Calculated properties

1. reaction H2* → 2 H* on Ru(0001) precovered with 1.9 dmpd per nm², 1.59 nm² cell, dmpd: 2,4-dimethylpentadienyl: rev-vdW-DF2 (remark: this method missed its lab check on clean surfaces' barriers; an adsorbed state may be short-lived) activation barrier from the adsorbed reactant 0.00 eV
2. the reaction AlCl* → Al* + Cl* on Al/Co-terminated CoAl(110): rev-vdW-DF2 (remark: this method missed its lab check) activation barrier from the adsorbed reactant 0.98 eV, energy of the transition state relative to the gas-phase reactant -2.02 eV
3. the reaction CH3CCH3* → CH3CCH2* + H* on Ni/Si-terminated NiSi(111): RPBE//rev-vdW-DF2 activation barrier from the adsorbed reactant 0.81 eV
4. the reaction CH2NH* → CH2N* + H* on Si/Ti-terminated C54-TiSi2(131) (axes a < b < c): rev-vdW-DF2 (remark: this method missed its lab check) activation barrier from the adsorbed reactant 1.46 eV, energy of the transition state relative to the gas-phase reactant -0.80 eV
5. Al(CH<sub>3</sub>)<sub>3</sub>F* → Al(CH<sub>3</sub>)<sub>3</sub>* + F* on Mo(321): RPBE//rev-vdW-DF2 (remark: a bond is so stretched that an adsorbate may be little more than its pieces; only an estimate, as no saddle converged) activation barrier from the adsorbed reactant 0.32 eV
6. CH<sub>3</sub>CH* → CH<sub>2</sub>CH* + H* on the Si-terminated (10-11) surface of hexagonal MoSi<sub>2</sub>: rev-vdW-DF2 (remark: this method missed its lab check) activation barrier from the adsorbed reactant 0.87 eV
7. TaN(10-11) surface reaction Ta(NH)I* → Ta(NH)* + I* (ε phase, N-terminated slab): optB88-vdW//rev-vdW-DF2 (remark: the same calculation in rev-vdW-DF2 missed its lab check) activation barrier from the adsorbed reactant 0.23 eV
8. decomposition of chemisorbed or physisorbed RhCl<sub>2</sub> to surface-bound RhCl and Cl on Al/Rh-terminated RhAl(110): optB88-vdW//rev-vdW-DF2 (remark: the same calculation in rev-vdW-DF2 missed its lab check) activation barrier from the adsorbed reactant 0.33 eV
9. CH<sub>3</sub>C(CH<sub>2</sub>)(CH<sub>3</sub>)NH<sub>2</sub>* → CH<sub>3</sub>C(CH)(CH<sub>3</sub>)NH<sub>2</sub>* + H* on Cu(111): r2SCAN+rVV10//rev-vdW-DF2 (remark: the same calculation in rev-vdW-DF2 missed its lab check) activation barrier from the adsorbed reactant 1.08 eV
10. reaction Mo(CH3C(CH2)(CH3)N)* → Mo* + CH3C(CH2)(CH3)N* on Mo/N-terminated β-Mo2N(001): rev-vdW-DF2 (remark: this method missed its lab check; the barrier may be too low, as DFT didn't follow the whole path) activation barrier from the adsorbed reactant 1.02 eV
11. decomposition of adsorbed Al(acac)I2 to adsorbed AlI<sub>2</sub> and an adsorbed acetylacetonate ligand on the Al/Sc-terminated (111) surface of Al<sub>3</sub>Sc, acac: acetylacetonate: optB88-vdW//rev-vdW-DF2 (remark: the same calculation in rev-vdW-DF2 missed its lab check) activation barrier from the adsorbed reactant 0.74 eV, energy of the transition state relative to the gas-phase reactant -1.70 eV
12. bond scission of adsorbed COOH that gives CO* and OH* on the Si-terminated (110) surface of Mo<sub>5</sub>Si<sub>3</sub>: rev-vdW-DF2 (remark: this method missed its lab check) activation barrier from the adsorbed reactant 0.43 eV
13. reaction Rh(EtCp)(cod)* → Rh(cod)* + (EtCp)* on Rh(111), cod: 1,5-cyclooctadiene: RPBE//rev-vdW-DF2 (remark: the path may rise further; only an estimate, as no saddle converged; the reactant is unbound in this method, so this means little) activation barrier from the adsorbed reactant 0.75 eV
14. the reaction CHCO* → CH* + CO* on Ir(211): r2SCAN+rVV10//rev-vdW-DF2 (remark: the same calculation in rev-vdW-DF2 missed its lab check) activation barrier from the adsorbed reactant 0.60 eV
15. bond scission of adsorbed Al(CH<sub>3</sub>)<sub>3</sub>I that gives Al(CH<sub>3</sub>)<sub>2</sub>I* and CH<sub>3</sub>* on the Al-terminated (110) surface of Al<sub>3</sub>Ti: rev-vdW-DF2 (remark: this method missed its lab check; only an estimate, as no saddle converged) activation barrier from the adsorbed reactant 0.38 eV
16. bond scission of adsorbed Al(CH<sub>3</sub>)<sub>2</sub>F that gives Al(CH<sub>3</sub>)F* and CH<sub>3</sub>* on the Al-terminated (100) surface of RuAl: optB88-vdW//rev-vdW-DF2 (remark: the same calculation in rev-vdW-DF2 missed its lab check; the saddle has no imaginary mode on a rigid slab) activation barrier from the adsorbed reactant 0.67 eV, energy of the transition state relative to the gas-phase reactant -1.26 eV
17. dissociation of adsorbed cyclo[CH<sub>2</sub>CH<sub>2</sub>CH<sub>2</sub>CH<sub>2</sub>CH<sub>2</sub>CH<sub>2</sub>CH<sub>2</sub>CH] into cyclo[CH<sub>2</sub>CH<sub>2</sub>CH<sub>2</sub>CH<sub>2</sub>CH<sub>2</sub>CH<sub>2</sub>CHCH]* and H* on Al/Ir-terminated IrAl(110): optB88-vdW//rev-vdW-DF2 (remark: the same calculation in rev-vdW-DF2 missed its lab check) activation barrier from the adsorbed reactant 0.64 eV
18. PtCl2(CO)* → PtCl(CO)* + Cl* step on the Si-terminated PtSi(011) slab (axes b < a < c): RPBE//rev-vdW-DF2 (remark: the saddle is mainly another motion than the bond's breaking; further bonds break past the saddle) activation barrier from the adsorbed reactant 0.10 eV
19. cyclo[CH(SiCl)CHCHCHCH]* → Cp(ads) + SiCl* on the Si-terminated (111) surface of NiSi<sub>2</sub>: RPBE//rev-vdW-DF2 activation barrier from the adsorbed reactant 0.59 eV
20. reaction H2* → 2 H* on Al-terminated γ-TiAl(110): rev-vdW-DF2 (remark: this method missed its lab check; a lower path, on which other bonds change too, may exist) activation barrier from the adsorbed reactant 0.89 eV, energy of the transition state relative to the gas-phase reactant 0.84 eV
21. decomposition of chemisorbed or physisorbed Ti(NH<sub>2</sub>)F to surface-bound Ti(NH)F and H on N/Ti-terminated TiN(100): RPBE//rev-vdW-DF2 (remark: the barrier may be too low, as DFT didn't follow the whole path) activation barrier from the adsorbed reactant 0.85 eV
22. CH<sub>3</sub>C(CH)CH<sub>3</sub>* → CH<sub>3</sub>C(C)CH<sub>3</sub>* + H* on Ni(111): RPBE//rev-vdW-DF2 activation barrier from the adsorbed reactant 0.26 eV
23. reaction Cu(hfac)(vtms)* → Cu(CF3C(O)CC(CF3)O)(vtms)* + H* on Al-terminated θ-CuAl2(001) precovered with 5.5 CH3 per nm², 1.83 nm² cell, hfac: hexafluoroacetylacetonate, vtms: vinyltrimethylsilane, SiC5H12: rev-vdW-DF2 (remark: this method missed its lab check on clean surfaces' barriers; the surface itself rearranges; the layer rearranges into a higher form than its reference, and a lower one may exist; it may split as it lands) activation barrier from the adsorbed reactant 2.10 eV
24. the reaction OSiO* → SiO* + O* on Al/Ni-terminated NiAl(110): rev-vdW-DF2 (remark: this method missed its lab check) activation barrier from the adsorbed reactant 0.84 eV